Simulation summary

Calculations on hexagonal BePt (space group P6₃/mmc) with r2SCAN yield a bulk modulus K of 191 GPa.